Simulation summary

Task: estimate the HSE06@PBE result for N<sub>2</sub>O<sub>3</sub>Rb<sub>2</sub>SSe<sub>2</sub> (Pm) ((001) plane strained biaxially by +1.6%).
Answer: computed minimum vertical band gap 2.140 eV